Crystal & Symmetry & System & Method & Remark & Result \\
\hline
lanthanum oxyselenide & I4/mmm & (001) plane strained biaxially by +1% & PBEsol & - & computed energy gap 2.45 eV \\
Cs2RbTlF4 & P2/m & - & HSE06 & - & computed energy gap 5.38 eV \\
TaMoB2 & Amm2 & - & LDA & - & volume per atom 10.4 Å^3/atom \\
Y2Ni2Te & P-6m2 & - & PBEsol+DMFT & - & computed energy gap 0.00 eV \\
Ba2N2I & C2/c & at the lattice parameters of Ba2N2Br & r2SCAN & without LO-TO splitting & highest optical phonon frequency at Γ 1301 cm⁻¹ \\
Hf5Mo & Cmmm & - & r2SCAN & - & average DOS within approximately ±0.2 eV of the Fermi level 0.946 states/eV per atom \\
RuCoNiAl3 & P4mm & - & SOGGA11 & - & average DOS within approximately ±0.4 eV of the Fermi level 0.452 states/eV per atom \\
selenium disulfide & C2 & uniaxially strained by +0.5% along [010] & MACE-MPA-0+D3(BJ) (machine-learned potential) & doubtful: it relaxed to a cell whose proportions differ from the given one's by over 8% & volume per atom 27.3 Å^3/atom \\
Ba2Mg3O5 & Immm & - & TASK & - & harmonic average of the effective mass of holes over crystal directions 1.046 mₑ \\
ScSeF & C2/m & (001) plane strained biaxially by +0.75% & HSE06+D3 & without LO-TO splitting & highest optical phonon frequency at Γ 381 cm⁻¹ \\
Ti2W & I4/mmm & (001) plane strained biaxially by -1.5% & r2SCAN & - & unit cell dimension a 3.175 Å; unit-cell parameter c 9.748 Å; volumetric mass density 9.450 g/cm³; mean distance to the closest neighbouring atom 2.692 Å; smallest first-neighbour distance of titanium 2.692 Å; longest Ti–X distance (X = first-shell neighbor) 3.388 Å \\
PbSe2 & Pa-3 & - & sX-LDA & - & computed energy gap 0.60 eV \\